We ran HSE06 hybrid DFT on neutral Ag$_{\mathrm{Li}}$ in lithium silver bismuth selenide LiAgBi$_{2}$Se$_{4}$ (P2/m) (32-site supercell, all Δμ = 0 relative to the elemental phases) (remark: doubtful: it includes the strain energy of another functional's geometry) and found that its defect formation energy is 1.83 eV.

We ran SevenNet-0 (machine-learned potential) on neutral F$_{\mathrm{i}}$ in potassium tetrafluorobromate (I4/mcm) (24-site supercell, all Δμ = 0 relative to the elemental phases) (remark: doubtful: it relaxed to a cell whose proportions differ from the given one's by over 8%) and found that its defect formation energy is -0.28 eV.

We ran PET-OMat-S (machine-learned potential) on neutral V$_{\mathrm{S}}$ (4-fold site) in BiMnS$_{2}$Br (C2/m) (30-site supercell, all Δμ = 0 relative to the elemental phases) (remark: not the ground state) and found that its defect formation energy is 1.92 eV.

When neutral C$_{\mathrm{i}}$ in InAuCuBi intermetallic (P3m1) (36-site supercell, all Δμ = 0 relative to the elemental phases) is calculated with DFT (PBEsol), the defect formation energy is 3.93 eV.

When neutral V$_{\mathrm{Ir}}$ in Zr$_{4}$IrGa intermetallic (I422) (24-site supercell, all Δμ = 0 relative to the elemental phases) is calculated with HSE06 hybrid DFT (remark: doubtful: it includes the strain energy of another functional's geometry), the defect formation energy is 2.83 eV.

We ran r2SCAN meta-GGA on neutral V$_{\mathrm{Al}}$ (site 2 of 2) in gallium aluminum arsenide Ga$_{4}$Al$_{3}$As$_{7}$ (C2) (56-site supercell, all Δμ = 0 relative to the elemental phases) (remark: doubtful) and found that its defect formation energy is 4.36 eV.

When neutral Nb$_{\mathrm{Ti}}$ (site 2 of 2) in zirconium titanium niobium nitride Zr$_{2}$Ti$_{2}$NbN$_{5}$ (R3m) (40-site supercell, all Δμ = 0 relative to the elemental phases) is calculated with DFT (PBEsol) (remark: doubtful: the cell isn't fully relaxed), the defect formation energy is 1.24 eV.

When neutral Sc$_{\mathrm{La}}$ (site 1 of 2) in lanthanum yttrium scandium telluride La$_{3}$Y$_{2}$ScTe$_{6}$ (C2/m) (36-site supercell, all Δμ = 0 relative to the elemental phases) is calculated with DFT-LDA (remark: doubtful: it includes the strain energy of another functional's geometry), the defect formation energy is 1.56 eV.

We ran DFT-LDA on neutral V$_{\mathrm{C}}$ (next to 3 Mo and 1 Si) in MoSi$_{2}$C$_{3}$ (P6$_{3}$mc) (48-site supercell, all Δμ = 0 relative to the elemental phases) (remark: doubtful: it includes the strain energy of another functional's geometry) and found that its defect formation energy is 1.07 eV.

We ran DFT (PBEsol) on neutral V$_{\mathrm{Al}}$ (next to 4 As) in AlGaAsSb (P$\bar{4}$m2) (32-site supercell, all Δμ = 0 relative to the elemental phases) and found that its defect formation energy is 3.22 eV.

When neutral V$_{\mathrm{Mg}}$ (next to 1 La, 6 Mg and 3 Rh) in Mg$_{9}$LaRh$_{3}$ intermetallic (P$\bar{1}$) (26-site supercell, all Δμ = 0 relative to the elemental phases) is calculated with MS-B86bl (remark: doubtful: it includes the strain energy of another functional's geometry), the defect formation energy is 0.93 eV.

When neutral O$_{\mathrm{i}}$ in NbHf$_{4}$CN$_{4}$ (Cm) (30-site supercell, all Δμ = 0 relative to the elemental phases) is calculated with MS-PBEl (remark: doubtful: it includes the strain energy of another functional's geometry), the defect formation energy is -0.32 eV.

When a neutral La-on-Pt antisite (site 2 of 5) in La2Pt8P (Cm) (33-atom cell, from the pure elements) is calculated with r²SCAN+SOC (remark: doubtful: it includes the strain energy of another functional's geometry), the defect formation energy is 2.32 eV.

We ran PET-OMat-S (machine-learned potential) on neutral Ru$_{\mathrm{Co}}$ in MnRuCoGa intermetallic (F$\bar{4}$3m) (32-site supercell, all Δμ = 0 relative to the elemental phases) and found that its defect formation energy is -0.05 eV.

We ran vdW-DF-cx on neutral N$_{\mathrm{i}}$ in RhCu$_{7}$ intermetallic (Fm$\bar{3}$m) (32-site supercell, μ_Rh at the Rh-rich limit) (remark: doubtful: it includes the strain energy of another functional's geometry) and found that its defect formation energy is 1.37 eV.

We ran r2SCAN meta-GGA on a neutral As-on-P antisite in InAl3PAs3 (Pmm2) (32-atom cell, from the pure elements) and found that its defect formation energy is 0.15 eV.

When neutral V$_{\mathrm{Ni}}$ (6-fold site) in LaNi$_{3}$Cu intermetallic (Imma) (30-site supercell, all Δμ = 0 relative to the elemental phases) is calculated with DFT (PBEsol), the defect formation energy is 1.01 eV.

We ran HSE06 hybrid DFT on neutral Cl$_{\mathrm{I}}$ in CuNaClI (P3m1) (36-site supercell, all Δμ = 0 relative to the elemental phases) (remark: doubtful: it includes the strain energy of another functional's geometry) and found that its defect formation energy is -0.50 eV.

We ran DFT-LDA on neutral V$_{\mathrm{Hf}}$ (site 1 of 3) in Zr$_{3}$Hf$_{3}$CN$_{5}$ (P3m1) (36-site supercell, all Δμ = 0 relative to the elemental phases) (remark: doubtful: it includes the strain energy of another functional's geometry) and found that its defect formation energy is 4.32 eV.

We ran mBEEF on neutral V$_{\mathrm{Nb}}$ (site 4 of 4) in titanium niobium tantalum carbide TiNb$_{4}$TaC$_{6}$ (P1) (36-site supercell, all Δμ = 0 relative to the elemental phases) (remark: doubtful: it includes the strain energy of another functional's geometry) and found that its defect formation energy is 4.72 eV.

When neutral Ba$_{\mathrm{Sr}}$ in Ba$_{3}$Sr$_{2}$Al$_{5}$Sn intermetallic (P$\bar{6}$m2) (33-site supercell, all Δμ = 0 relative to the elemental phases) is calculated with DFT (PBEsol), the defect formation energy is -0.09 eV.

We ran BLYP on neutral V$_{\mathrm{Ir}}$ (8-fold site) in Ir$_{2}$Ni$_{3}$Cu$_{3}$Al$_{8}$ intermetallic (P4mm) (32-site supercell, all Δμ = 0 relative to the elemental phases) (remark: doubtful: it includes the strain energy of another functional's geometry) and found that its defect formation energy is 1.31 eV.

When neutral V$_{\mathrm{Ni}}$ (next to 2 Fe, 8 Ni and 2 Pt) in FePtPdNi$_{5}$ intermetallic (Pmmm) (32-site supercell, all Δμ = 0 relative to the elemental phases) is calculated with DFT (PBEsol), the defect formation energy is 1.85 eV.

When a neutral S vacancy (site 2 of 3) in HfZrS3Te (P-3m1) (36-atom cell, from the pure elements) is calculated with HSE06+D3(BJ) (remark: doubtful: it includes the strain energy of another functional's geometry), the defect formation energy is 4.88 eV.

When a neutral B-on-Be antisite (11-fold site) in Be4B (P4/nmm) (40-atom cell, B-rich) is calculated with DFT (PBEsol), the defect formation energy is 1.03 eV.

We ran DFT (PBEsol) on a neutral Y vacancy in Y3Pd2In3 (P31m) (24-atom cell, from the pure elements) and found that its defect formation energy is 3.08 eV.

We ran HSE06 hybrid DFT on neutral Al$_{\mathrm{i}}$ in CsH$_{4}$AlO$_{2}$F$_{4}$ (C2/c) (24-site supercell, all Δμ = 0 relative to the elemental phases) and found that its defect formation energy is 1.81 eV.

When neutral Zr$_{\mathrm{In}}$ in ZrIn$_{2}$Ga intermetallic (I4/mmm) (36-site supercell, all Δμ = 0 relative to the elemental phases) is calculated with HSE06 hybrid DFT (remark: doubtful: it includes the strain energy of another functional's geometry), the defect formation energy is 0.79 eV.

When neutral Ga$_{\mathrm{As}}$ (site 3 of 4) in gallium aluminum arsenide Ga$_{6}$AlAs$_{7}$ (Imm2) (28-site supercell, all Δμ = 0 relative to the elemental phases) is calculated with PET-OMAD-S (machine-learned potential), the defect formation energy is 1.90 eV.

We ran HSE06 hybrid DFT on a neutral Al vacancy in InAlB2N4 (Pmm2) (32-atom cell, from the pure elements) (remark: doubtful: it includes the strain energy of another functional's geometry) and found that its defect formation energy is 5.98 eV.

When neutral V$_{\mathrm{S}}$ (site 2 of 3) in AlNaP$_{2}$S$_{6}$ (Fdd2) (40-site supercell, all Δμ = 0 relative to the elemental phases) is calculated with r²SCAN+D4, the defect formation energy is 1.78 eV.

We ran r²SCAN+rVV10 on a neutral O interstitial in TaZn7 (Fm-3m) (32-atom cell, Ta-rich) (remark: doubtful) and found that its defect formation energy is -0.11 eV.